Compound, Symmetry, Case, Method, Remark, Result
Li2HfMoO6, R3, "neutral fluorine interstitial defect, 40-atom supercell", DFT-PBEsol, -, net μ_spin per cell 1 μ_B; largest local magnetic moment (spin contribution) 0.394 μ_B
Pb2STe, R-3m, "As substituting for Te, 14.3% As", DFT-PBEsol, doubtful, net μ_spin per cell 0.001 μ_B; largest local magnetic moment (spin contribution) 0.000 μ_B
NaNO2, Imm2, "W substituting for Na, 1 in 8", DFT-PBEsol, -, net μ_spin per cell 1 μ_B; largest local magnetic moment (spin contribution) 0.101 μ_B
Zn2SeTe, Pm, "neutral vacancy on the zinc sublattice (site 1 of 6), 24-atom supercell", DFT (LDA), "doubtful: the moment doesn't fit the electron count, so bands are partly filled on this k-mesh", net μ_spin per cell 0.651 μ_B; largest local magnetic moment (spin contribution) 0.156 μ_B
Sc2InAlN4, Cm, "neutral Sc vacancy (site 2 of 2), 32-atom cell", DFT-PBE, "doubtful: the moment doesn't fit the electron count, so bands are partly filled on this k-mesh", net μ_spin per cell 1.803 μ_B; largest local magnetic moment (spin contribution) 0.288 μ_B
aluminium arsenide, -, "silicon-for-aluminum substitution, sublattice concentration 1/16", DFT-r2SCAN, "doubtful: the moment doesn't fit the electron count, so bands are partly filled on this k-mesh", net μ_spin per cell 0.638 μ_B; largest local magnetic moment (spin contribution) 0.054 μ_B
Al2TaNbN4O2, P1, "neutral vacancy on the nitrogen sublattice (site 1 of 4), 30-atom supercell", DFT-r2SCAN, -, net μ_spin per cell 1 μ_B; largest local magnetic moment (spin contribution) 0.143 μ_B
LiNbO3-type ScFeO3, R3c, "neutral Sc vacancy, 40-atom cell", DFT-PBE, -, net μ_spin per cell 3 μ_B; largest local magnetic moment (spin contribution) 3.665 μ_B
titanium(IV) oxide, Fd-3m, "gallium-for-titanium substitution, sublattice concentration 1/8", DFT-PBE, -, net μ_spin per cell 1 μ_B; largest local magnetic moment (spin contribution) 0.090 μ_B
GaAl3N4, Pm, "neutral N interstitial, 32-atom cell", DFT (LDA), -, net μ_spin per cell 1 μ_B; largest local magnetic moment (spin contribution) 0.624 μ_B
ZnSiO3, C2/m, "N substituting for O (next to 2 Si and 1 Zn), 1 in 18", DFT-PBE, -, net μ_spin per cell 1 μ_B; largest local magnetic moment (spin contribution) 0.570 μ_B
magnesium aluminium hydride, -, "lead-for-aluminum substitution in a sheet, sublattice concentration 1/8", DFT-PBEsol, doubtful, net μ_spin per cell 0.500 μ_B; largest local magnetic moment (spin contribution) 0.070 μ_B
MgCdZnO3, P3m1, "phosphorus-for-oxygen substitution (next to 3 Cd and 1 Mg), sublattice concentration 1/18", DFT (LDA), -, net μ_spin per cell 1.079 μ_B; largest local magnetic moment (spin contribution) 0.679 μ_B
Na4MnN2S, P4/mmm, "neutral vacancy on the sodium sublattice (10-fold site), 32-atom supercell", DFT-PBEsol, doubtful, net μ_spin per cell 0.551 μ_B
SnGeO4, Cmmm, "neutral vacancy on the germanium sublattice, 24-atom supercell", DFT (LDA), -, net μ_spin per cell 3.973 μ_B; largest local magnetic moment (spin contribution) 0.564 μ_B
GeC, Cm, "Sb substituting for Ge (site 5 of 5), 1 in 15", DFT-HSE06, doubtful, net μ_spin per cell 0.111 μ_B; largest local magnetic moment (spin contribution) 0.010 μ_B
indium monophosphide, -, "neutral vacancy on the phosphorus sublattice, 32-atom supercell", DFT-PBE, doubtful, net μ_spin per cell 0.324 μ_B; largest local magnetic moment (spin contribution) 0.013 μ_B
In2Ga2S3Se, P3m1, "mercury-for-indium substitution (next to 1 In and 3 Se), doped at 1 in 8, biaxially strained by +1.5% in the (0001) plane", PBE+D3, doubtful, net μ_spin per cell 0.207 μ_B; largest local magnetic moment (spin contribution) 0.015 μ_B
Sn2S3Se, P3m1, "phosphorus-for-selenium substitution (site 2 of 2), 16.7% P substitution", r²SCAN+D3(BJ), "doubtful: the moment doesn't fit the electron count, so bands are partly filled on this k-mesh", net μ_spin per cell 0.750 μ_B; largest local magnetic moment (spin contribution) 0.139 μ_B
barium zirconium oxide, I4/mcm, "nitrogen-for-oxygen substitution (site 2 of 2), 8.33% N substitution", revPBE, -, net μ_spin per cell 1 μ_B; largest local magnetic moment (spin contribution) 0.736 μ_B
InN, F-43m, "neutral In vacancy, 32-atom cell", vdW-DF-cx, -, net μ_spin per cell 3.074 μ_B; largest local magnetic moment (spin contribution) 0.640 μ_B
BiSbTe3, -, "neutral tellurium antisite on the bismuth site in a sheet, 35-atom supercell", PBEsol+D3(BJ), doubtful, net μ_spin per cell 0.074 μ_B; largest local magnetic moment (spin contribution) 0.015 μ_B
H4NF, P63mc, "C substituting for N, 1 in 6", DFT-PBE, -, net μ_spin per cell 1 μ_B; largest local magnetic moment (spin contribution) 0.259 μ_B
Ga5Al2As7, Cm, "neutral native arsenic interstitial, 42-atom supercell", DFT-r2SCAN, "doubtful: the moment doesn't fit the electron count, so bands are partly filled on this k-mesh", net μ_spin per cell 0.543 μ_B; largest local magnetic moment (spin contribution) 0.086 μ_B